DFT results

AuIn$_4$Pd$_5$ (space group P4/mmm) | MACE-MPA-0 (machine-learned potential) | Voigt–Reuss–Hill shear modulus 19.21 GPa | VRH Young's modulus 54.49 GPa | elastic stiffness coefficient c$_{11}$ 113.6 GPa | elastic stiffness coefficient c$_{12}$ 110.8 GPa | elastic stiffness coefficient c$_{13}$ 103.1 GPa | elastic stiffness coefficient c$_{33}$ 137.9 GPa
AgS$_3$SnTl (space group Cmcm) | r2SCAN | V/N 24.0 Å^3/atom
Mn6CN2 (space group P-31m), at 10 GPa | HSE06 | total magnetic moment per atom 2.20 Bohr magnetons per atom
Ga$_4$P$_3$Sb (space group P6$_3$mc) | PBEsol | B$_0$ 74 GPa
CrB-type scandium monosilicide, +3% biaxial (100) strain at constant perpendicular cell length | mBEEF | theoretical E$_{gap}$ 0.00 eV; vs experiment: unstrained ScSi (Cmcm): band gap = 0 eV (metallic, no gap)
HgO$_8$SiZn$_5$ (space group Immm) | r2SCAN | V/N 10.8 Å^3/atom
TiIr2 (space group Cmmm) | PBEsol | B$_0$ 293 GPa
CsZnBiBr₆ (space group P3̄1c) | PBEsol | theoretical smallest direct gap 3.502 eV
As$_5$Ga$_6$N (space group P3m1) | PET-OMat-S (machine-learned potential) (remark: without LO-TO splitting) | highest Γ-point phonon frequency 550 cm⁻¹
F$_6$KMnV (space group P312) | PBEsol+DMFT | largest local d moment surviving at long times in the paramagnet 4.920 μ_B | highest instantaneous on-site magnetic moment of the d electrons 4.928 μ_B
CuGa4MnSe8 (space group R3m), +1.5% biaxial strain in the (0001) plane | r2SCAN | total magnetic moment per atom 0.28 Bohr magnetons per atom
CaInSi (space group P63/mmc), at 2 GPa | r2SCAN | lattice parameter a 4.745 Å | cell length c 6.804 Å | D$_{calc}$ 4.580 g/cm3 | mean nearest-neighbor separation 2.901 Å | ⟨d$_{NN}$⟩ (Si site, 3-fold coordination) 2.740 Å
AsB$_2$In$_4$N$_4$P (space group Cm) | PBEsol | min. optical phonon freq. at Γ (imag. as negative) 77.40 cm⁻¹
Ag$_4$Ge$_2$S$_4$SeTe (space group Cm), (001) plane strained biaxially by -2% | AM05 | orientationally averaged effective hole mass (harmonic average) 0.763 m_0
AlN$_4$Sc$_3$ (space group P2$_1$/m) | optB88-vdW | V/N 10.7 Å^3/atom
At$_6$Cs$_2$Te (space group I4/mmm) | r2SCAN | formation enthalpy -1.09 eV/atom
WO$_3$ (tungstic oxide) (space group P-42$_1$m) | HSE06 | theoretical E$_{gap}$ 2.45 eV; vs experiment: WO3 (P21/c): band gap = 2.6 eV (bulk)
Al$_4$As$_5$B$_2$P (space group P3m1) | SevenNet-l3i5 (machine-learned potential) (remark: without LO-TO splitting) | highest Γ-point phonon frequency 679 cm⁻¹
GaHfZn (space group P6$_3$/mmc) | LDA (remark: doubtful: it includes the strain energy of another functional's geometry) | formation enthalpy -0.43 eV/atom
HgV$_2$O$_6$ (mercury(II) metavanadate) (space group Amm2) | r2SCAN | formation enthalpy -1.96 eV/atom
Cd2Zn4STe2Se3 (space group Cm), -2% biaxial strain in the (001) plane | HSE06 | lattice parameter a 21.41 Å | b-axis lattice constant 4.128 Å | cell length c 7.358 Å | D$_{calc}$ 5.449 g/cm3 | mean nearest-neighbor separation 2.477 Å | shortest bond length from S to its first coordination sphere 2.323 Å
L11 CuPt, (10-10) plane strained biaxially by -0.8% | EAM (force field) | elastic strain energy 1.145 meV/atom | average in-plane stress (σ$_{xx}$ + σ$_{yy}$)/2 (tensile > 0) -1.798 GPa
As$_2$In$_6$NP$_3$ (space group Pm) | MACE-MPA-0+D3(BJ) (machine-learned potential) | Voigt–Reuss–Hill shear modulus 26.17 GPa | VRH Young's modulus 69.82 GPa | Poisson's ratio (Voigt–Reuss–Hill average) 0.334 | empirical-model Hv 3.951 GPa | aggregate compressional wave velocity V$_P$ 4.438 km s⁻¹ | polycrystalline transverse sound velocity 2.215 km s⁻¹
CoNiSi$_2$V$_2$ (space group P-4m2), +1% biaxial (001) strain at constant perpendicular cell length | PBEsol | mean nearest-neighbor separation 2.336 Å | shortest bond length from Co to its first coordination sphere 2.327 Å | first-shell Co bond distance (max.) 2.362 Å